transition-state theory on rev-vdW-DF2//r2SCAN+rVV10 gives the etch step (*O)3SiF + CF2(g) → (*O)2SiF-CF2-*O (CF2 inserting into the Si-O back bond) on a-SiO<sub>2</sub> surface with OH coverage of 4.1 nm⁻² (at a site with one Si that starts bonded to F at 1.56, O at 1.61, O at 1.62 and O at 1.63 Å, whose 1.61 Å bond breaks, 1.45 nm² cell) (remark: r2SCAN+rVV10 missed its lab check on barriers; one patch of a glass that a learned potential made; one site of one small amorphous model; the surface is metastable, as it has a lower form) a log₁₀[r(1 Torr, 25 °C)/s⁻¹] for reaction from the gas phase (r per free site) of -2.8, a log₁₀[r(1 Torr, 250 °C)/s⁻¹] for reaction from the gas phase (r per free site) of -1.4, a log₁₀[r(1 Torr, 600 °C)/s⁻¹] for reaction from the gas phase (r per free site) of -0.5, a log base 10 of the per-second reaction rate constant of the adsorbed species at 25 °C of 2.2, a log base 10 of the per-second reaction rate constant of the adsorbed species at 250 °C of 5.9 and a log base 10 of the per-second reaction rate constant of the adsorbed species at 600 °C of 7.8.